Calculated properties

[r2SCAN molecular dynamics] initially bare monoclinic HfO2(-111), then modified (added HF: 0.8 per nm²), recoil ejection of HfF from the surface, kick along the outward normal to the group HfF as a whole with ligands that it shared with its neighbours, which has 6 Hf-O and 1 F-Hf bonds to the surface and whose Hf lies 1.71 Å below the highest atom, 1.31 nm² cell at 0 K (remark: not checked against measurements): estimated outward kinetic energy of the ejected HfFO(OH) after a recoil of 24.39 eV = 4.66 eV, estimated outward kinetic energy of the ejected HfFO(OH) after a recoil of 31.9 eV = 8.78 eV